r2SCAN meta-GGA run on amorphous InGaZnO4, In atom (neighbours O at 2.05, 2.10, 2.11, 2.25, 2.33 and 2.64 Å; nearest metal Zn at 3.12 Å; 3.57 Å from the defect) at interstitial H (charge 0; as H on metal; nearest metals Zn at 1.7 Å, Zn at 2.7 Å, Zn at 2.8 Å, Ga at 2.9 Å and Zn at 3.0 Å) (remark: a learned potential made the glass; this method's Ga and In couplings were 30 to 70% too small in two measured radicals; the isotropic part lacks core polarization; this form is never the stable one in HSE06) finished: isotropic ¹¹⁵In hyperfine coupling = -24.8 MHz, principal ¹¹⁵In hyperfine value (smallest in size) = -24.6 MHz, principal ¹¹⁵In hyperfine value (middle in size) = -24.8 MHz, principal ¹¹⁵In hyperfine value (largest in size) = -25.0 MHz